First-principles data

RbLi2PBr6 (space group R-3) by PBEsol → electron effective mass 0.77 electron masses
MgZn5S2Se4 (space group Cm) by PBEsol → electron effective mass 0.13 electron masses
Mg2STe (space group P3m1) by PBEsol → electron effective mass 0.23 electron masses
Na2HgBr3Cl (space group Cm) by HSE06 → electron effective mass 0.41 electron masses
Mg2LuNbO6 (space group R3) by PBEsol (remark: doubtful) → electron effective mass 2.18 electron masses
CaAg2SnTe4 (space group I-42m) by PBEsol → electron effective mass 0.11 electron masses
ordered GaAs0.8P0.2 (space group Imm2) by r²SCAN → electron effective mass 0.07 electron masses
Sc2YN3 (space group Cmcm) by r²SCAN → electron effective mass 0.23 electron masses
TaTe2H (space group R3m) by r2SCAN+D3(BJ) → electron effective mass 0.43 electron masses
CsAgCdO2 (space group C2/m) by HSE06 → electron effective mass 0.40 electron masses
Pb2BiInS5 (space group Cmc2_1) by r²SCAN (remark: doubtful) → electron effective mass 0.36 electron masses
InAl4N5 (space group R3m) by r²SCAN → electron effective mass 0.33 electron masses
NaInSnF6 (space group P312) by r2SCAN+SOC → electron effective mass 0.64 electron masses
HgTl2Cl2 (space group I4/mmm) by mBJ → electron effective mass 0.40 electron masses
LaSc2F3At6 (space group Cm) by HSE06+D3(BJ) (remark: doubtful) → electron effective mass 0.75 electron masses
AgAl2Te3I (space group Cm) by r2SCAN+D4 (remark: doubtful) → electron effective mass 0.40 electron masses